DFT results

Within rev-vdW-DF2, Ge in place of one Mo atom 3.1 Å below the Si-terminated tetragonal MoSi2(112) surface is found to have a vertical position of Ge above the clean surface's outermost atoms of -2.44 Å, a displacement Δr of Ge from its nominal lattice site of 0.64 Å, a shortest Ge–Si distance of 2.60 Å, a shortest Ge–Mo distance of 2.79 Å, a Bader charge on Ge of -0.02 e and a maximum host-atom displacement of 1.03 Å.
Al/Ni-terminated NiAl(110) with one Ni atom 0.2 Å below the surface replaced by Ge (relaxed Ge position: off-site) was studied in rev-vdW-DF2, where its vertical position of Ge above the clean surface's outermost atoms equals 0.63 Å, its displacement Δr of Ge from its nominal lattice site equals 0.82 Å, its shortest Ge–Al distance equals 2.65 Å, its shortest Ge–Ni distance equals 2.94 Å, its Bader charge on Ge equals -0.95 e and its maximum host-atom displacement equals 0.12 Å.
Within rev-vdW-DF2, substitutional Ge on one Al site 1.1 Å below the Al-terminated Al3Ta(110) surface is found to have a vertical position of Ge above the clean surface's outermost atoms of -0.94 Å, a displacement Δr of Ge from its nominal lattice site of 0.11 Å, a shortest Ge–Ta distance of 2.68 Å, a shortest Ge–Al distance of 2.74 Å, a Bader charge on Ge of -1.04 e and a maximum host-atom displacement of 0.06 Å.
one Ge atom filling a single Si vacancy in the top atomic layer of the Si-terminated (011) facet of IrSi (shortest axis b, longest axis c) was studied in rev-vdW-DF2, where its vertical position of Ge above the clean surface's outermost atoms equals 0.24 Å, its displacement Δr of Ge from its nominal lattice site equals 0.24 Å, its shortest Ge–Ir distance equals 2.49 Å, its shortest Ge–Si distance equals 2.69 Å, its Bader charge on Ge equals 0.43 e and its maximum host-atom displacement equals 0.08 Å.